Simulation summary

crystal, symmetry, case, functional, remark, result
elementary step Ir(CH2CHCH)* + * → Ir* + CH2CHCH* on Ir(100), -, -, RPBE//rev-vdW-DF2, this method puts whole depositions too far uphill, "surface reaction energy ΔE, each adsorbate in its own cell 0.08 eV"
zincblende Si0.5Ge0.5, "F-43m, cubic", "vacancy-phosphorus pair (V_Si–P_Ge), ordered compound, not a random alloy, M_tot(q = 0) = 1 μB, M_tot(q = -1) = 2 μB", DD-r2SCAN, "the spin is unsure; from an extrapolated curve; such barriers missed their lab check, and real ones can be far lower", "classical electron-capture energy barrier from the crossing of the configuration-coordinate curves, initial charge 0 0.72 eV"
OH-terminated α-cristobalite SiO2(101) with 4.9 single Si-OH groups per nm², -, "band of the O-H stretch of OH bonded to Hf and Si (one mode per cell) at the reacting site after the step O-HfCl2(OH)* + H2O → O-HfCl(OH)2* + HCl (earlier: HfCl4 binds at O-H and loses Cl as HCl, then H2O replaces the grafted group's Cl with OH, releasing HCl), cell covering 1.6 square nanometres", r2SCAN+rVV10, such values missed their lab check in r2SCAN+rVV10; the product may have lower forms, harmonic vibrational wavenumber ν̃ 3710 cm^-1; anharmonic vibrational frequency in the Morse approximation 3521 cm^-1; harmonic frequency of the deuterated isotopologue (D replacing H) 2701 cm^-1
bixbyite In2O3, "Ia-3, cubic", "fluorine-molybdenum pair (F_i–Mo_In), +1 charge state, spin-1/2, at the In site with 6 O neighbors at an average distance of 2.19 Å, near-C1 symmetry", DD-PBE0 on HSE06 geometries, -, total net spin on fluorine atoms 0.02 electrons; total net spin on indium atoms 0.03 electrons; total net spin on molybdenum atoms 0.83 electrons; total net spin on oxygen atoms 0.12 electrons
amorphous In-Ga oxide (In:Ga = 1:2), -, "O atom (bonded to 2 In and 1 Ga; 3.01 Å from the defect) at an O vacancy (charge +2; the missing O was bonded to 2 In and 1 Ga; nearest metals In at 1.6 Å, Ga at 2.6 Å, In at 2.6 Å, Ga at 3.1 Å and Ga at 3.6 Å)", LAK on r2SCAN geometries, such values missed their lab check; a learned potential made the glass; includes a lasting rearrangement of the glass, ¹⁷O C_Q 5.86 MHz
bare Co(0001), -, "C atom (bonded to H, C and S, and to Co of the surface; one of 2 alike) of intact adsorbed thiophene, coverage 1.19 per nm²", r2SCAN ΔSCF on r2SCAN+rVV10 geometries, "not checked against measurements; at best metastable, as a reacted form is lower", "core-level C 1s binding-energy shift (relative to C bonded to H, C and S in gaseous thiophene, after adding the adsorbate-free surface's work function) -1.24 eV; initial-state part of the C 1s shift (relative to C bonded to H, C and S in gaseous thiophene, after adding the adsorbate-free surface's work function) 1.80 eV; final-state (screening) part of the C 1s shift (relative to C bonded to H, C and S in gaseous thiophene, after adding the adsorbate-free surface's work function) -3.04 eV"
hexagonal AlN, "P63mc, hexagonal", "Al primary knock-on atom (PKA), wurtzite, PKA bonded to 4 N, 192-atom supercell at 0 K, recoil direction [-0.73 1 -0.27 -0.28], 43° from the direction to a bonded neighbor, impact parameter 1.0 Å with the N atom 3.5 Å ahead", r2SCAN molecular dynamics, not checked against measurements, displacement threshold energy Ed for creating a stable defect of any kind 84.8 eV; threshold displacement energy for Frenkel pair formation (not necessarily involving the struck atom) 84.8 eV
N vacancy with added O near the SiO2/Si3N4 interface, -, "d_int = 1.1 Å (in a-SiO2, from interface #1)", HISS, one site in one model; the defect moves or rebonds away from this site; its rebonding leaves an atom further out short of a bond; not checked against measurements, "passivation reaction energy referenced to O2 molecules, with the Fermi level at mid-gap of amorphous Si3N4 (negative = exothermic) -4.23 eV; reaction energy of defect + H2O → passivated defect + H2 (negative if exothermic), Fermi level at mid-gap of amorphous Si3N4 -1.48 eV"
reaction Mo((CH3)3CN)2Cl2* + B* → Mo((CH3)3CN)2Cl* + BCl* on Mo(110) precovered with 24.0 B per nm², -, 1.75 nm² of surface per periodic cell, RPBE//rev-vdW-DF2, "an adsorbed state may be short-lived; the barrier may be far too high, as the path may not begin at the reactant's lowest pose; the search may have missed a lower arrangement of the layer", barrier height from the separately adsorbed reactants 1.58 eV
amorphous In-Ga-Zn oxide (In:Ga:Zn = 4:1:1), -, "O atom (bonded to 3 In; 3.92 Å from the defect) at interstitial H (charge +1; as a hydroxyl; nearest metals Ga at 2.6 Å, In at 2.6 Å, In at 2.8 Å, In at 3.0 Å and In at 3.3 Å)", LAK on r2SCAN geometries, such values missed their lab check; a learned potential made the glass; the structure isn't a minimum in HSE06; includes a lasting rearrangement of the glass, ¹⁷O C_Q -2.97 MHz
low-density non-crystalline InGaZnO4 (mass density 4.75 g/cm³), -, "O atom (bonded to 2 Ga and 1 Zn; to 1 In, 2 Ga and 1 Zn without the defect; 3.96 Å from the defect) at an O vacancy (charge +2; the missing O was bonded to 1 In and 3 Zn; nearest metals Zn at 2.0 Å, Zn at 2.5 Å, In at 2.5 Å, Zn at 2.9 Å and Zn at 3.2 Å)", r²SCAN, such values missed their lab check; a learned potential made the glass, ¹⁷O C_Q 2.44 MHz; asymmetry parameter η of the electric field gradient tensor 0.77
rutile SnO2, -, "gold incorporated on the tin sublattice, net magnetization 1 μB (q = 0), 2 μB (q = -1)", DD-r2SCAN, the spin is unsure; such values missed their lab check, "E(q = 0, Req of q = -1) − E(q = 0, Req of q = 0) 1.07 eV; dimensionless Huang–Rhys coupling constant S for the defect relaxing in charge state 0 from its charge -1 geometry 19; effective phonon energy ħΩ in charge state 0, along the 0/-1 configuration coordinate 50 meV; E(q = -1, Req of q = 0) − E(q = -1, Req of q = -1) 1.19 eV; dimensionless Huang–Rhys coupling constant S for the defect relaxing in charge state -1 from its charge 0 geometry 23; effective phonon energy ħΩ in charge state -1, along the 0/-1 configuration coordinate 47 meV"
reactant complex of the gas-phase ligand exchange SiH(N(CH3)2)3 + BH3 → SiH2(N(CH3)2)2 + BH2N(CH3)2, -, spin multiplicity 1, ωB97X-D3(BJ), -, relative entropy at 298 K and 1 bar (vs. separated reactants) -169.4 J/(mol K); Hirshfeld partial charge summed over the first reactant's atoms 0.39 e
NbB2, P6/mmm, "Os migration by the vacancy mechanism, on Nb's site, paired with a vacancy of Nb", optB86b-vdW on r2SCAN geometries, the same calculation in r2SCAN missed its lab check, activation energy for diffusion with a frozen-in vacancy concentration 4.51 eV
interstitial F at the IrAl(110)/Ta-terminated WC-type TaN(0001) interface, -, "one impurity atom per 1.14 nm², near-coincidence match of 9:16 surface cells, in-plane rotation 5.9°, misfit accommodated by straining TaN -0.4% and -4.2%", r²SCAN, "not checked against measurements; an idealized interface, with no sites tried inside the TaN; the host has moments that may be an artifact; the conductor would break within itself first", "E_seg^FS, interstitial solute from bulk IrAl to the IrAl fracture surface (negative = bound) -5.31 eV"
zircon (ZrSiO4), -, "hydrogen-vacancy pair (H_i–V_O), charge 0, spin 1/2, about Cs symmetry, nucleus: Si with 4 O at 1.63 Å, 3.62 Å from the atom with the most spin", r2SCAN on HSE06 geometries, this charge is never the stable one; the isotropic part lacks core polarization, ²⁹Si isotropic hyperfine coupling constant -36.2 MHz; b(²⁹Si) (A∥ = a + 2b) -0.81 MHz